| compound | symmetry | functional | remark | energy of mixing from ScBiTe and ScBiSe in the P4/nmm structure [meV/atom] |
|---|---|---|---|---|
| Sc4Bi4Te3Se | I4mm, No. 107 | r²SCAN | doubtful: the cell and its end members may not have kept one structure | 13.17 |